Computed values

[r2SCAN+rVV10] W₂SSeTe₂ (#156): lattice constant a = 3.386 Å, lattice constant c = 13.56 Å, density = 9.051 g/cm³, mean distance to the nearest neighbour = 2.566 Å
[PET-OMat-S (machine-learned potential)] paraelectric hexagonal YMnO₃, ε_biax = +2% in the (10-10) plane: energy relative to the unstrained cell = 7.352 meV/atom, mean in-plane stress, positive in tension = 4.437 GPa